According to DFT-PBE, Ta4Co6RhCu (space group Cm) has a magnetic moment of 0.19 Bohr magnetons per atom.
According to DFT-PBEsol, AlFeLa2O6 (space group No. 148) (-3% uniaxial strain along [0001]) has a length of lattice vector a of 5.412 angstrom, a unit cell dimension c of 12.61 angstrom, a ρ of 7.114 g/cm³, an average distance from each atom to its closest neighbor of 2.003 angstrom, a shortest O–neighbor distance in the first coordination shell of 1.884 angstrom and a largest O–ligand distance in the first coordination shell of 1.912 angstrom.
At the DFT (LDA) level, BaAl4 (space group I4/mmm) shows a volume of 22.4 Å³/atom.
At the DFT-PBE level, Na4CdTl3 (space group P-4m2) (-3% biaxial strain in the (100) plane) shows a D(E) averaged from about 0.2 eV below to about 0.2 eV above EF of 0.274 states/eV per atom, a strain energy of 7.253 meV atom⁻¹ and an average in-plane stress (tensile positive) of -1.516 GPa.